We ran PBE on a CrSi2-type tantalum digermanide(0001) slab (d_slab = 13.6 Å) and found that its mean nearest-neighbour (NN) spacing is 2.626 angstrom, its film thickness (nucleus to nucleus) is 11.81 angstrom and its shortest nearest-neighbor distance is 2.569 angstrom.

We ran r2SCAN on substitutional S on the Cl site (S(Cl)) in AsCa2Cl (No. 156) (1 in every 9 substituted) and found that its unit-cell parameter a is 4.334 angstrom, its cell length c is 7.339 angstrom, its average distance from the dopant site to its 4 nearest neighbors is 2.774 angstrom and its volume change per atom is -0.637 %.